RPBE run on Zr4Hf3Au2N6(0001) surface in R-3m, slab: large finished: RPBE ΔE_ads(*F) = 0.33 eV